{"compound": "Li2MgCdBiSb", "space_group": "Pmm2", "method": "r²SCAN0", "excess enthalpy over a mechanical mixture of P4̄m2 Li₂MgCdBi₂ and P4̄m2 Li₂MgCdSb₂ [meV atom⁻¹]": 2.139}